Computed values

BaSrRu₄Ge₂AsP (Amm2, No. 38) was studied in PET-OMAD-S (machine-learned potential), where its K_0 equals 81 GPa. MgCoGa (I4mm) (on the lattice of MgRuGa) was studied in GGA-PBEsol (remark: without LO-TO splitting), where its top zone-centre optical mode equals 302 cm-1. GaAlN₂ (P4/nmm, No. 129) (at 2 GPa) was studied in GGA-PBEsol, where its mean atomic volume equals 8.8 Å³ per atom. Mg₂Ag₆B (Fm3̄m, No. 225) was studied in HSE06 hybrid DFT, where its calculated electronic band gap equals 0.00 eV. MgLaAg₂Zn₂ (P3̄m1, No. 164) was studied in PET-MAD-S 1.6 (machine-learned potential), where its formation energy from the elements equals -0.29 eV atom⁻¹. SiSn (Amm2) was studied in PET-OMat-S (machine-learned potential) (remark: without LO-TO splitting), where its top zone-centre optical mode equals 372 cm-1. Within DFT-LDA, Sr₂Ir₂GaSi (P4mm, No. 99) is found to have a calculated electronic band gap of 0.00 eV. Within DFT-LDA, NbPt₃ (P6₃/mmc, No. 194) (remark: doubtful: it includes the strain energy of another functional's geometry) is found to have a formation energy from the elements of -0.66 eV atom⁻¹. Pb₂Hg₄Se₃S₃ (P1, No. 1) was studied in PET-OMAD-S (machine-learned potential) (remark: without LO-TO splitting), where its top zone-centre optical mode equals 265 cm-1. Ti₄MoWC₄ (Pm, No. 6) (+0.75% biaxial strain in the (001) plane) was studied in GGA-PBEsol, where its mean atomic volume equals 11.5 Å³ per atom. Ti₂Mo₂SSe₇ (P3m1, No. 156) was studied in rev-vdW-DF2 (remark: doubtful: it includes the strain energy of another functional's geometry), where its formation energy from the elements equals -0.87 eV atom⁻¹. Within GGA-PBEsol, BaBeGeO₄ (Cm, No. 8) is found to have an electron band mass of 0.46 m_e.